compound & symmetry & case & theory & remark & result \\
\hline
anti-CdCl2-type cesium monoxide & - & F$_\text{O}$ defect, 8.33% F doping, +2% biaxial strain in the (0001) plane & DFT-HSE06 & - & maximum local spin moment 0.003 Bohr magnetons \\
Ta$_{2}$HfC$_{3}$ & - & thin film exposing the (001) face, slab thickness ca. 10 Å, Miller indices {110} in the underlying cubic lattice, Nb substitution at the outermost Ta positions & DFT-PBE & - & theoretical E$_{g}$ 0.00 eV \\
trigonal AlSc$_{3}$Y$_{2}$N$_{6}$ & P3m1, #156 & neutral v$_\text{Y}$ defect (site 2 of 2), relative to the pure elements, supercell of 36 atoms & DFT (LDA) & - & energy of formation 8.83 eV \\
MoNb & - & thin film exposing the (010) face, slab thickness ca. 9 Å, Miller indices {110} in the underlying cubic lattice, Ti substitution at the outermost Mo positions & DFT-PBEsol & - & electronic density of states near the Fermi level (within about 0.2 eV) 1.421 states/eV per atom \\
monoclinic MoW$_{2}$S$_{5}$Se & Cm, #8 & - & r2SCAN+D3(BJ) & - & direction-averaged hole mass m$_{h}$ (harmonic mean) 0.701 m_0 \\
monoclinic Bi$_{4}$AsTe$_{4}$Cl & C2/m, #12 & two-dimensional crystal, layer count 1 & PBE+D3(BJ) & doubtful: the gap is so narrow that the bands may be inverted & direction-averaged hole mass m$_{h}$ (harmonic mean) 0.254 m_0 \\
rhombohedral Cd$_{7}$S$_{5}$Se$_{2}$ & R3m, #160 & neutral Cd$_\text{i}$ defect, relative to the pure elements, supercell of 42 atoms & DFT-PBEsol & doubtful: it includes the strain energy of another functional's geometry & energy of formation 1.69 eV \\
monoclinic BiAu$_{2}$Ag$_{2}$K$_{8}$Sb$_{3}$ & Cm, #8 & - & DFT-r2SCAN & - & average electron effective mass 0.39 m_0 \\
tetragonal Al$_{2}$AsSb & P$\bar{4}$m2, #115 & Sn$_\text{Sb}$ defect, 25% Sn doping & DFT-PBEsol & - & a-axis length 4.140 Å; lattice parameter c 6.075 Å; average nearest-neighbor distance at the 4-coordinate dopant site 2.629 Å; volumetric strain based on volume per atom 0.093 % \\
trigonal Si$_{2}$CGe & P3m1, #156 & Sb$_\text{Ge}$ defect, on 1 of 9 sublattice sites & DFT-PBEsol & - & energy of substitution 1.62 eV \\
triclinic Al$_{3}$GaP$_{4}$ & P1, #1 & neutral v$_\text{P}$ defect (site 2 of 4), supercell of 32 atoms & DFT-PBEsol & doubtful: it relaxed to a cell whose proportions differ from the given one's by over 8% & total spin moment per cell 0.908 Bohr magnetons; maximum local spin moment 0.113 Bohr magnetons \\
trigonal FeCrTe$_{2}$ & P$\bar{3}$m1, #164 & - & SevenNet-l3i5 (machine-learned potential) & - & average volume per atom 20.5 Å^3/atom \\
monoclinic B$_{3}$N$_{2}$P & Cm, #8 & - & DFT-r2SCAN & - & theoretical largest energy gap near the Fermi level 1.327 eV; theoretical HOMO-LUMO gap 1.327 eV \\
MnP-type PdSi & Pnma & - & revPBE & - & density of states at the Fermi level 0.230 states/eV per atom \\
hexagonal LiMgP & P$\bar{6}$2m, #189 & (10$\bar{1}$0) face, 22.7 Å thick film & DFT-PBE & - & electron affinity 3.44 eV \\
WMo3N4 & P-3m1 & neutral C interstitial, 32-atom cell & RPBE & - & electronic density of states near the Fermi level (within about 0.4 eV) 0.388 states/eV per atom \\
trigonal ZnCdSeTe & P3m1, #156 & (11$\bar{2}$0) face, 4.4 Å thick film & DFT-PBE & - & IP 5.78 eV \\
wurtzite ZnO & P63mc & neutral Zn vacancy, 36-atom cell & DFT-PBE & doubtful: the moment doesn't fit the electron count, so bands are partly filled on this k-mesh & total spin moment per cell 1.662 Bohr magnetons; maximum local spin moment 0.201 Bohr magnetons \\
trigonal Al$_{2}$Ta$_{3}$TiC$_{2}$ & P3m1, #156 & neutral v$_\text{Ti}$ defect, relative to the pure elements, supercell of 32 atoms & vdW-DF-C09 & doubtful: it includes the strain energy of another functional's geometry & energy of formation 5.15 eV \\
GaAl2PAs2 & P3m1 & - & PBE0@PBE & - & theoretical E$_{g}$ 2.58 eV \\
orthorhombic ReMo$_{2}$TaS$_{8}$ & Pmm2, #25 & neutral Ta$_\text{Mo}$ defect (site 2 of 2), relative to the pure elements, supercell of 24 atoms & r2SCAN+D3(BJ) & - & energy of formation -0.57 eV \\
monoclinic Sb$_{4}$Se$_{3}$Te$_{3}$ & C2/m, #12 & (010) face, 6.2 Å thick film & DFT-PBEsol & doubtful: the cell's symmetry or starting geometry may have kept it from a lower structure & IP 4.77 eV \\
tetragonal CrNb$_{4}$N$_{5}$ & I4/mmm, #139 & (001) face, 11.0 Å thick film & HSE03 & not the ground state & theoretical E$_{g}$ 0.00 eV \\
galena (lead sulphide) & - & (110) face, 8.3 Å thick film & DFT-PBEsol & - & specific surface energy 0.34 J m-2 \\